{"compound": "TiF₄⁺ + C₂H₄ + 2e⁻ channel in electron ionization of gas-phase TiF₄(C₂H₄)", "method": "CCSD(T)//ωB97X-D3(BJ)", "remark": "not checked against measurements; some of this molecule's thresholds have a large triples correction", "thermochemical onset at 0 K [eV]": 14.63}
{"compound": "gas-phase dissociative ionization e⁻ + SeCl(NEt2) → Se(NEt2) + Cl⁺ + 2 e⁻", "method": "PBE0-D3(BJ)//ωB97X-D3(BJ)", "remark": "not checked against measurements", "thermochemical onset at 0 K [eV]": 15.54}
{"compound": "gas-phase dissociative ionization e⁻ + LaEt3 → LaEt2⁺ + C2H5 + 2 e⁻", "method": "B2GP-PLYP-D3(BJ)//ωB97X-D3(BJ)", "remark": "not checked against measurements", "thermochemical onset at 0 K [eV]": 7.33}
{"compound": "gas-phase ion-pair formation e⁻ + TeMe(NHtBu) → TeMe⁻ + NHtBu⁺ (rearranged) + e⁻", "method": "B2GP-PLYP-D3(BJ)//ωB97X-D3(BJ)", "remark": "not checked against measurements", "thermochemical onset at 0 K [eV]": 5.35}